Crystal & System & Method & Remark & Initial-state Ga 1s binding energy relative to the average for gallium in the defect-free film [eV] & Initial-state chemical shift of the Ga 1s XPS binding energy from the same atom's defect-free value [eV] \\
\hline
amorphous InGaZnO4 of low density (5.53 g/cm³) & Ga atom (with a share of the trapped electrons; neighbours O at 1.85, 1.86 and 1.88 Å; nearest metal In at 2.69 Å; 1.16 Å from the defect) at an O vacancy (charge 0; the missing O was bonded to 2 In and 1 Ga; nearest metals Ga at 1.2 Å, In at 1.8 Å, In at 2.6 Å, Ga at 3.3 Å and Zn at 3.6 Å) & r²SCAN & not checked against measurements; a learned potential made the glass; with the core hole its sign may differ & -0.24 & 0.23 \\